Within PBEsol ΔSCF on r2SCAN+rVV10 geometries, a surface Ga atom (bonded to 3 N, and to Cl of the adsorbate; 0.1 Å below the adsorbate-free surface's top heavy atom; one of 2 alike) beside intact adsorbed ZrCl4 on bare GaN(10-10) (coverage 1.01 per nm²) (remark: its lab check passed, but had no case like this; its calibration, in a metal, may not carry over) is found to have a Ga 2p3/2 binding energy (referenced to the vacuum level of the adsorbate-free surface, calibrated to one measured line) of 1122.41 eV.